With PBEsol on HSE06 geometries, we obtain for Cu on Zn's site next to a vacancy of Zn in wurtzite ZnO (P63mc) (charge -2, spin 1/2, about Cs symmetry, nucleus: Zn with 4 O at 1.88 to 2.01 Å, 3.16 Å from the atom with the most spin, mean of 2 alike) a ⁶⁷Zn electric quadrupole coupling e²qQ/h of -15.3 MHz and a N↑ − N↓ in the atom's Voronoi cell of 0.005 electrons.

With DD-r2SCAN, we obtain for a hydrogen interstitial in monoclinic ZrO$_{2}$ (total magnetic moment 0 μB for q = +1 and 1 μB for q = 0) (remark: one charge is never the lowest (negative U)) a generalized coordinate change ΔQ, charge states +1/0 of 1.72 amu^½ Å and a maximum atomic displacement between charge states +1 and 0 of 0.19 Å.